Task: estimate the r2SCAN result for neutral antisite vanadium on the Ta sublattice (14-fold site) in Ta4V3 in P6/mmm (28-atom cell, V-rich).
Answer: formation energy 0.10 eV

Q: What does BEEF-vdW give for a neutral Se vacancy (site 3 of 4) in Ge7S3Se4 in Cm (42-atom cell, from the pure elements) (remark: doubtful: it includes the strain energy of another functional's geometry)?
A: The formation energy is 1.88 eV.

Task: estimate the LDA result for neutral antisite Al on the Cu sublattice in Cu3Al in P63/mmc (24-atom cell, Al-rich) (remark: doubtful: it includes the strain energy of another functional's geometry).
Answer: formation energy -0.55 eV

Task: estimate the PET-MAD-S 1.6 (machine-learned potential) result for a neutral Zr vacancy defect in Zr2ZnN in P63/mmc (32-atom cell, from the pure elements).
Answer: formation energy 3.28 eV